Simulation summary

hydroxylated α-Al2O3(0001) termination with 15.3 μ-OH/nm², Co atom (in a molecule with no bond to the surface; bonded to 5 C and Co; one of 2 alike) of intact adsorbed dicobalt hexacarbonyl tert-butylacetylene, coverage 0.73 per nm² by HSE06 ΔSCF on r2SCAN+rVV10 geometries (remark: not checked against measurements; less sure for a transition metal in a compound) => core-level Co 2p3/2 binding-energy shift (relative to Co bonded to 5 C and Co in gaseous CCTBA) -0.89 eV
cassiterite (tin(IV) oxide), In_Sn–Al_Sn complex, in its lowest form at each charge by HSE (remark: the pair may not be bound; not checked against measurements) => relaxation volume ΔV_rel of the -2 charge state, Fermi energy at the valence band edge -2.2 Å3, relaxation volume for q = -2, E_F at the CBM -19.8 Å3, dΔE_f/dε for (001) in-plane biaxial strain (positive in tension), q = -2, ε_F = 0 at the VBM 4 meV/%, formation energy strain slope, uniaxial tension ∥ [100], q = -2, E_F − E_VBM = 0 1 meV/%